First-principles data

Q: What does r2SCAN give for BeGeAs2 (#26)?
A: The net magnetic moment is 0.00 μB/atom.

Task: estimate the r2SCAN+rVV10 result for ScAsTe3 (#12) (temperature: 300).
Answer: lattice thermal conductivity in its best direction at 300 K by the Boltzmann equation in r2SCAN 3.69 W/(m K), mean lattice thermal conductivity with one isotope of each element at 300 K by the Boltzmann equation in r2SCAN 1.87 W/(m K), share of the heat-carrying phonons' scattering that is by four-phonon collisions at 300 K by the Boltzmann equation in r2SCAN 9.9 %, free path beyond which half of the heat is carried at 300 K by the Boltzmann equation in r2SCAN 14.8 nm, lattice thermal conductivity along a at 300 K by the Boltzmann equation in r2SCAN 0.78 W/(m K) and lattice thermal conductivity along b at 300 K by the Boltzmann equation in r2SCAN 3.69 W/(m K)

Q: What does r2SCAN give for Rh3AlBi2 (#189)?
A: The net magnetic moment is 0.00 μB/atom.

Task: estimate the HSE06 result for ordered Hg0.25Cd0.75Sb0.75As0.5P0.75 (#1).
Answer: computed least direct gap 0.52 eV, density 6.00 g/cm³ and energy above competing phases 70 meV/atom

Task: estimate the r2SCAN result for the Ni3Ge (1 1 2) surface (#139) (no spin).
Answer: surface energy 1.67 J/m2

Q: What does HSE06 give for Cu2CdSnSe3S (Cm)?
A: The computed band gap is 0.74 eV.

Task: estimate the r2SCAN+U result for Mg6Ni3Mn2O12 (C2).
Answer: density 4.64 g/cm³ and energy above competing phases 40 meV/atom

Q: What does PBEsol give for Sc2Be2Se (P-6m2)?
A: The shear modulus is 52 GPa and the Young's modulus is 131 GPa.